Simulation summary

amorphous InGaZnO4 of low density (4.75 g/cm³), Ga atom (bonded to 4 O; 2.64 Å from the defect) at interstitial H (charge +1; as a hydroxyl; nearest metals Zn at 2.4 Å, Ga at 2.5 Å, Ga at 2.6 Å, In at 2.8 Å and In at 3.0 Å) / LAK on r2SCAN geometries (remark: such values missed their lab check; a learned potential made the glass; includes a lasting rearrangement of the glass) / ⁷¹Ga quadrupolar coupling constant C_Q: -16.7 MHz